Computed values

1. gaseous MoMe(CO)3, name: tricarbonyl(methyl)molybdenum: r²SCAN-D4//ωB97X-D3(BJ) (remark: not checked against measurements) vertical ionization energy 7.93 eV, adiabatic ionization energy 7.51 eV, vertical electron affinity 2.39 eV, adiabatic electron affinity 2.75 eV, anion vertical detachment energy 3.03 eV
2. gaseous CoO, name: cobalt monoxide: B2GP-PLYP-D3(BJ)//ωB97X-D3(BJ) (remark: not checked against measurements; spin-contaminated) vertical ionization energy 8.07 eV, adiabatic ionization energy 8.08 eV, vertical electron affinity 1.93 eV
3. gaseous Cu(acac)(CO), name: (acetylacetonato)(carbonyl)copper: B2GP-PLYP-D3(BJ)//ωB97X-D3(BJ) (remark: not checked against measurements) vertical ionization energy 8.44 eV, adiabatic ionization energy 8.07 eV
4. gaseous AuS, name: gold monosulfide: PBE0-D3(BJ)//ωB97X-D3(BJ) (remark: not checked against measurements) vertical ionization energy 8.92 eV, adiabatic ionization energy 8.91 eV, vertical electron affinity 2.28 eV, adiabatic electron affinity 2.28 eV, anion vertical detachment energy 2.28 eV
5. gaseous InMe(OEt), name: ethoxo(methyl)indium: B2GP-PLYP-D3(BJ)//ωB97X-D3(BJ) (remark: not checked against measurements) vertical ionization energy 7.35 eV, adiabatic ionization energy 6.38 eV, vertical electron affinity 1.32 eV, adiabatic electron affinity 1.74 eV, anion vertical detachment energy 2.05 eV
6. gaseous Si(OMe)3, name: trimethoxosilicon: CCSD(T)//ωB97X-D3(BJ) (remark: not checked against measurements) vertical ionization energy 7.61 eV, adiabatic ionization energy 6.03 eV, vertical electron affinity 0.55 eV, adiabatic electron affinity 1.43 eV, anion vertical detachment energy 2.32 eV
7. gaseous MoMeF4, name: tetrafluoro(methyl)molybdenum: r²SCAN-D4//ωB97X-D3(BJ) (remark: not checked against measurements) vertical ionization energy 9.19 eV, vertical electron affinity 1.54 eV, adiabatic electron affinity 2.47 eV, anion vertical detachment energy 3.01 eV
8. gaseous SeH(vinyl), name: hydrido(vinyl)selenium: B2GP-PLYP-D3(BJ)//ωB97X-D3(BJ) (remark: not checked against measurements) vertical ionization energy 8.60 eV, adiabatic ionization energy 8.52 eV
9. gaseous PtO2, name: platinum dioxide: B2GP-PLYP-D3(BJ)//ωB97X-D3(BJ) (remark: not checked against measurements; the double hybrid and the other functionals disagree) vertical ionization energy 13.06 eV, anion vertical detachment energy 3.91 eV
10. gaseous MoCl2Br3, name: tribromodichloromolybdenum: B2GP-PLYP-D3(BJ)//ωB97X-D3(BJ) (remark: not checked against measurements) vertical ionization energy 8.55 eV, vertical electron affinity 3.29 eV, adiabatic electron affinity 3.95 eV, anion vertical detachment energy 3.96 eV
11. gaseous MoFCl, name: chlorofluoromolybdenum: PBE0-D3(BJ)//ωB97X-D3(BJ) (remark: not checked against measurements) vertical ionization energy 8.97 eV, adiabatic ionization energy 8.74 eV, vertical electron affinity 1.20 eV, adiabatic electron affinity 1.91 eV, anion vertical detachment energy 2.45 eV
12. gaseous CHCl2I, name: dichloroiodomethane: r²SCAN-D4//ωB97X-D3(BJ) (remark: this method's mean absolute error is over its lab check's limit) vertical ionization energy 9.56 eV
13. gaseous Ba(OH)2, name: dihydroxobarium: PBE0-D3(BJ)//ωB97X-D3(BJ) (remark: not checked against measurements) vertical ionization energy 8.69 eV, adiabatic ionization energy 7.92 eV, vertical electron affinity 0.31 eV, adiabatic electron affinity 0.37 eV, anion vertical detachment energy 0.41 eV
14. gaseous GeHI2, name: diiodogermyl radical: B2GP-PLYP-D3(BJ)//ωB97X-D3(BJ) (remark: not checked against measurements) vertical ionization energy 8.23 eV, adiabatic ionization energy 7.52 eV, adiabatic electron affinity 3.15 eV
15. gaseous ReS2, name: rhenium disulfide: ωB97M-V//ωB97X-D3(BJ) (remark: not checked against measurements) vertical ionization energy 8.88 eV, vertical electron affinity 2.71 eV, adiabatic electron affinity 2.79 eV, anion vertical detachment energy 2.92 eV
16. gaseous MoO2(NEtMe), name: (ethylmethylamido)dioxomolybdenum: B2GP-PLYP-D3(BJ)//ωB97X-D3(BJ) (remark: not checked against measurements) vertical ionization energy 7.93 eV, adiabatic ionization energy 7.58 eV, vertical electron affinity 1.27 eV, adiabatic electron affinity 1.45 eV, anion vertical detachment energy 1.43 eV
17. gaseous FeI(CO), name: carbonyliodoiron: ωB97M-V//ωB97X-D3(BJ) (remark: not checked against measurements) vertical ionization energy 8.44 eV, adiabatic ionization energy 8.02 eV
18. gaseous Si(OH)(OtBu), name: (tert-butoxo)(hydroxo)silicon: PBE0-D3(BJ)//ωB97X-D3(BJ) (remark: not checked against measurements) vertical ionization energy 8.90 eV, adiabatic ionization energy 8.24 eV
19. gaseous Mo(vinyl)F5, name: pentafluoro(vinyl)molybdenum: B2GP-PLYP-D3(BJ)//ωB97X-D3(BJ) (remark: not checked against measurements) vertical ionization energy 11.17 eV, adiabatic ionization energy (the cation is rearranged) 8.42 eV, vertical electron affinity 2.97 eV, adiabatic electron affinity 3.61 eV, anion vertical detachment energy 3.87 eV
20. gaseous SnMe3(CF3), name: trimethyl(trifluoromethyl)tin: r²SCAN-D4//ωB97X-D3(BJ) (remark: not checked against measurements) vertical ionization energy 9.69 eV, adiabatic ionization energy 8.76 eV
21. gaseous W(NtBu)2, name: bis(tert-butylimido)tungsten: PBE0-D3(BJ)//ωB97X-D3(BJ) (remark: not checked against measurements) vertical ionization energy 6.51 eV, adiabatic ionization energy 6.46 eV, vertical electron affinity 1.00 eV, adiabatic electron affinity 1.18 eV, anion vertical detachment energy 1.43 eV
22. gaseous TiHCl2, name: dichlorohydridotitanium: r²SCAN-D4//ωB97X-D3(BJ) (remark: not checked against measurements) vertical ionization energy 8.85 eV, vertical electron affinity 1.44 eV, adiabatic electron affinity 1.70 eV, anion vertical detachment energy 2.06 eV
23. gaseous ZnI, name: zinc monoiodide: ωB97M-V//ωB97X-D3(BJ) (remark: not checked against measurements) vertical ionization energy 8.33 eV, adiabatic ionization energy 8.28 eV, adiabatic electron affinity 2.33 eV
24. gaseous MoO2H2, name: dihydridodioxomolybdenum: r²SCAN-D4//ωB97X-D3(BJ) (remark: not checked against measurements) vertical ionization energy 11.78 eV, adiabatic ionization energy (the cation is rearranged) 8.70 eV, vertical electron affinity 1.66 eV, adiabatic electron affinity 2.24 eV, anion vertical detachment energy 2.68 eV
25. gaseous InMeI, name: iodo(methyl)indium: PBE0-D3(BJ)//ωB97X-D3(BJ) (remark: not checked against measurements) vertical ionization energy 7.54 eV, adiabatic ionization energy 6.67 eV, adiabatic electron affinity 2.14 eV
26. gaseous IrO, name: iridium monoxide: B2GP-PLYP-D3(BJ)//ωB97X-D3(BJ) (remark: not checked against measurements; a ground state's spin is unsure) vertical ionization energy 9.45 eV, adiabatic ionization energy 9.46 eV
27. gaseous NbO(NH2), name: amidooxoniobium: PBE0-D3(BJ)//ωB97X-D3(BJ) (remark: not checked against measurements) vertical ionization energy 7.12 eV, adiabatic ionization energy 6.87 eV, vertical electron affinity 0.78 eV
28. gaseous HfMe2, name: dimethylhafnium: CCSD(T)//ωB97X-D3(BJ) (remark: not checked against measurements; the spin-orbit correction may lower a closed shell slightly too much) vertical ionization energy 6.80 eV, adiabatic ionization energy 6.60 eV, vertical electron affinity 0.31 eV, adiabatic electron affinity 0.39 eV
29. gaseous AlMe2(OH), name: hydroxodimethylaluminium: CCSD(T)//ωB97X-D3(BJ) (remark: not checked against measurements) vertical ionization energy 10.10 eV, adiabatic ionization energy 9.25 eV
30. gaseous NiOCl, name: chlorooxonickel: PBE0-D3(BJ)//ωB97X-D3(BJ) (remark: not checked against measurements) vertical ionization energy 11.16 eV, vertical electron affinity 3.20 eV, adiabatic electron affinity 3.18 eV, anion vertical detachment energy 3.27 eV
31. gaseous Sb(NMe2)2, name: bis(dimethylamido)antimony: CCSD(T)//ωB97X-D3(BJ) (remark: not checked against measurements) vertical ionization energy 6.26 eV, adiabatic ionization energy 5.94 eV, vertical electron affinity 0.64 eV, adiabatic electron affinity 1.16 eV, anion vertical detachment energy 1.36 eV
32. gaseous SbF2Cl, name: chlorodifluoroantimony: PBE0-D3(BJ)//ωB97X-D3(BJ) (remark: not checked against measurements) vertical ionization energy 11.42 eV, adiabatic ionization energy 11.17 eV, vertical electron affinity 0.29 eV, adiabatic electron affinity 1.45 eV, anion vertical detachment energy 3.26 eV